Computed values

transition state of the gas-phase ligand exchange IrCp(CO)2 + Al(CH3)3 → Ir(CH3)(CO)2 + Al(CH3)2Cp, singlet PES, step 1/2 by ωB97X-D3(BJ) → Ir–C distance (bond broken in the reaction) 2.26 angstrom, Ir–C Mayer BO (bond cleaved in the reaction) 1.20, Al–C distance (bond broken in the reaction) 2.00 angstrom, Al–C Mayer BO (bond cleaved in the reaction) 0.92, distance between the Ir and C atoms that become bonded in the reaction 2.89 angstrom, Mayer bond order of the Ir–C bond formed in the reaction 0.14
transition state of the gas-phase protolysis Ir(MeCp)(cod) + CH3OH → Ir(CH3O)(cod) + MeCpH, singlet path; MeCpH: 1-methylcyclopentadiene, cod: 1,5-cyclooctadiene by ωB97X-D3(BJ) → length of the Ir-C bond being cleaved 2.30 angstrom, order of the breaking iridium-carbon bond from Mayer analysis 0.75, length of the H-O bond being cleaved 1.35 angstrom, order of the breaking hydrogen-oxygen bond from Mayer analysis 0.27, Ir···O separation in the nascent bond 2.04 angstrom, MBO(Ir···O) for the bond being formed 0.46
the gas-phase ligand exchange IrF6 + Al(C2H5)3 → Ir(C2H5)F5 + Al(C2H5)2F by ωB97X-D3(BJ) → Ir–C internuclear separation for the new bond in the first-listed product 2.08 angstrom, Mayer bond order of the first product's new iridium–carbon bond 0.93, Hirshfeld partial charge on the Ir atom of the first product 0.78 e, new Al–F bond length in the second product 1.67 angstrom, Mayer bond order of the second product's new aluminum–fluorine bond 1.06, q(Al) (Hirshfeld, second product) 0.63 e
gaseous Ir(CO)(PH3)⁻, singlet, anion of: carbonyl(phosphine)iridium by ωB97X-D3(BJ) → Ir-C internuclear distance 1.810 angstrom, Ir-P internuclear distance 2.169 angstrom, θ_C-Ir-P 129 deg
transition state of the gas-phase protolysis Ir(C2H4)2Cp + HCOOH → Ir(C2H4)2(HCOO) + CpH, S = 0 pathway by ωB97X-D3(BJ) → length of the Ir-C bond being cleaved 2.26 angstrom, order of the breaking iridium-carbon bond from Mayer analysis 0.85, length of the H-O bond being cleaved 1.25 angstrom, order of the breaking hydrogen-oxygen bond from Mayer analysis 0.43, Ir···O separation in the nascent bond 2.12 angstrom, MBO(Ir···O) for the bond being formed 0.38
gaseous IrMeCl⁺, triplet, cation of: chloro(methyl)iridium by ωB97X-D3(BJ) → Ir-C internuclear distance 1.975 angstrom, Ir-Cl internuclear distance 2.123 angstrom, θ_C-Ir-Cl 104 deg
gaseous IrMeCl3⁺, singlet, cation of: trichloro(methyl)iridium by ωB97X-D3(BJ) → Ir-C internuclear distance 2.032 angstrom, iridium–chlorine distance (centre to ligand) 2.136 angstrom, θ_C-Ir-Cl 99 deg, chlorine–iridium–chlorine angle 118 deg
the gas-phase ligand exchange Ir(EtCp)(cod) + Al(CH3)3 → Ir(CH3)(cod) + Al(EtCp)(CH3)2, cod: 1,5-cyclooctadiene by ωB97X-D3(BJ) → R_Ir–C (reacting bond in reactant 1) 2.21 angstrom, first-reactant Mayer bond order for the Ir–C bond that undergoes reaction 1.95, Hirshfeld charge of Ir in the first reactant 0.19 e, second reactant's reacting Al–C bond length 1.96 angstrom, BO_Mayer(Al–C) of the reacting bond in reactant 2 1.05, Hirshfeld charge on Al in the second reactant 0.59 e
transition state of the gas-phase protolysis Ir(MeCp)(chd) + HI → Ir(chd)I + MeCpH, singlet path; MeCpH: 1-methylcyclopentadiene, chd: 1,3-cyclohexadiene by ωB97X-D3(BJ) → length of the Ir-C bond being cleaved 2.21 angstrom, order of the breaking iridium-carbon bond from Mayer analysis 1.82, length of the H-I bond being cleaved 2.52 angstrom, order of the breaking hydrogen-iodine bond from Mayer analysis 0.19, Ir···I separation in the nascent bond 3.91 angstrom, MBO(Ir···I) for the bond being formed 0.12
gaseous Ir(CO)4 by PBE0-D3(BJ) → d_Ir-C (central atom-ligand bond) 1.915 angstrom, intrinsic atomic orbital (IAO) charge of the central Ir atom 0.58 e, q(Ir) of the central atom from Bader analysis 0.58 e